Calculations on SbGaNAs (Pm, no. 6) with PET-OMat-S (machine-learned potential) yield a frequency of the lowest Γ-point optical mode (negative values denote imaginary frequencies) of 18.44 1/cm.
With LDA, we obtain for Sn2NCl (R-3m, no. 166) a frequency of the lowest Γ-point optical mode (negative values denote imaginary frequencies) of 73.70 1/cm.
With PET-OMat-S+D3(BJ) (machine-learned potential), we obtain for InSb3Se2Te4 (Cm) a frequency of the lowest Γ-point optical mode (negative values denote imaginary frequencies) of 21.72 1/cm.
Calculations on Ce3ZrO8 (C2/m, no. 12) with MACE-MPA-0+D3(BJ) (machine-learned potential) yield a frequency of the lowest Γ-point optical mode (negative values denote imaginary frequencies) of 59.97 1/cm.
Calculations on BaMnPBi (I4/mmm, no. 139) with PET-OMat-S (machine-learned potential) yield a frequency of the lowest Γ-point optical mode (negative values denote imaginary frequencies) of 30.99 1/cm.
Calculations on GaAs (gallium(III) arsenide) (P6_3/mmc, no. 194) with LDA yield a frequency of the lowest Γ-point optical mode (negative values denote imaginary frequencies) of -129.7 1/cm.
Calculations on GaSc2N3 (P3m1, no. 156) with PBEsol yield a frequency of the lowest Γ-point optical mode (negative values denote imaginary frequencies) of 111.7 1/cm.
Calculations on SnGeSSe (R3m, no. 160) with LDA yield a frequency of the lowest Γ-point optical mode (negative values denote imaginary frequencies) of 70.46 1/cm.
With SevenNet-0 (machine-learned potential), we obtain for CuAu-ordered GaP0.5As0.5 a frequency of the lowest Γ-point optical mode (negative values denote imaginary frequencies) of 97.69 1/cm.
Calculations on Al2Cu (I4/mmm) (at 12 GPa) with EAM (force field) yield a frequency of the lowest Γ-point optical mode (negative values denote imaginary frequencies) of 215.0 1/cm.
With PET-OMAD-S (machine-learned potential), we obtain for Nb3AsP2 (C2, no. 5) a frequency of the lowest Γ-point optical mode (negative values denote imaginary frequencies) of 117.4 1/cm.
With Tersoff (force field), we obtain for hexagonal-diamond germanium (P6_3/mmc, no. 194) (+3% [11-20] uniaxial strain) a frequency of the lowest Γ-point optical mode (negative values denote imaginary frequencies) of 107.2 1/cm.